Computed values

aqueous oxidation of the Si-H bond of Si(OSiH3)2(SiH3)-H (a cluster model of silicon's native oxide) by H2O2 with F⁻, 3 extra explicit H2O, preassociated etchant at 1 mol/L, multistep oxidation by PBE0-D3(BJ)/SMD//B3LYP-D4 (remark: this method missed its lab check; the change with temperature is unreliable) => log10 of the Eyring rate per bond in s⁻¹ (80 °C, 1 mol/L of preassociated etchant) 0.0
inward diffusion of N at the Al-terminated Al3Ti(110) surface, 1.4 N atoms/nm², from its most stable site on the surface to that up to 2.15 Å deep by RPBE on rescaled rev-vdW-DF2 geometries (remark: not checked against measurements) => overall barrier (without zero-point energy) 1.13 eV
TaB₂ in P6/mmm, Hf_{Ta} by optB86b-vdW on r²SCAN geometries (remark: not checked against measurements) => solution energy (against bulk Hf and bulk Ta) -1.21 eV
AlCl₂* → AlCl* + Cl* on Al/Cu-terminated θ-CuAl₂(101) by optB88-vdW//rev-vdW-DF2 (remark: the same calculation in rev-vdW-DF2 missed its lab check) => activation barrier from the adsorbed reactant 0.36 eV
interstitial metal atom, Cr, in a-SiN:H with hydrogen concentration of 20 at.%, energetically preferred site of each cell, arithmetic mean over cells by r²SCAN+rVV10 on r²SCAN geometries (remark: not checked against measurements; the glass is a bond-switching model; the guest binds to a flaw of the glass in some cells; inside a band) => transition level above valence band (+3/+2) -0.19 eV
alpha-quartz SiO₂ in P3₂21, Irᵢ, charge 0, spin 1/2, about C1 symmetry, nucleus: O with 2 Si at 1.61 to 1.62 Å, 3.37 Å from the atom with the most spin by r²SCAN on HSE06 geometries (remark: in a test radical the isotropic part was over 25% off the all-electron value) => isotropic ¹⁷O hyperfine coupling a -3.16 MHz, axial ¹⁷O hyperfine coupling b (A∥ = a + 2b) -1.40 MHz
hydroxylated monoclinic ZrO2(001), with 7.5 bridging OH per nm², band of the bend of OH bonded to two Zr (the highest in wavenumber of 4 such; one mode per cell) at the reacting site after the step O-H* + HfCl4 → O-HfCl3* + HCl, 1.1 nm² cell by rev-vdW-DF2 (remark: such values missed their lab check in r2SCAN+rVV10; the product may have lower forms) => harmonic wavenumber 1121 cm-1
polar orthorhombic HfO₂ (space group Pca2_1) with 6.25% of the cations replaced by Sr and 6.25% by Mo, zero stress, one Hf₂₈Sr₂Mo₂O₆₄ special quasirandom structure (SQS) by r²SCAN+rVV10 (remark: not checked against measurements) => lattice constant a 5.253 Å, lattice constant b 5.051 Å, lattice constant c 5.077 Å